Simulation summary

crystal  system  functional  remark  result
dissociation of adsorbed H<sub>2</sub> into 2 adsorbed H atoms on Mo(321) at a F precoverage of 10.8 nm⁻²  1.11 nm² cell  optB88-vdW//rev-vdW-DF2  not checked against measurements  reaction energy (each species adsorbed separately) -0.31 eV
amorphous In-Ga-Zn oxide (In:Ga:Zn = 10:1:1)  O atom (bonded to 3 In; 3.56 Å from the defect) at an O vacancy holding one H (charge -1; as H on metal; the missing O was bonded to 3 In and 1 Zn; nearest metals In at 1.7 Å, In at 2.0 Å, In at 2.3 Å, In at 3.5 Å and In at 3.9 Å)  HSE06 on r2SCAN geometries  such values missed their lab check; a learned potential made the glass; it may ionize in a larger cell; metals trap two of the electrons, and in HSE06 such forms are almost never as stable as charge +1  quadrupole coupling C_Q of ¹⁷O -5.31 MHz
V_O in a-In-Ga-Zn-O (In:Ga:Zn = 1:3:2)  168-atom sample no. 7  DD-PBE0  a learned potential made the glass; not checked against measurements  long-range migration barrier from the deepest site (charge +2) 1.43 eV
the reaction HCHO* → CH2* + O* on Si-terminated Mo3Si(110)  -  rev-vdW-DF2  this method missed its lab check  activation barrier from the adsorbed reactant 0.64 eV; energy of the transition state relative to the gas-phase reactant -0.66 eV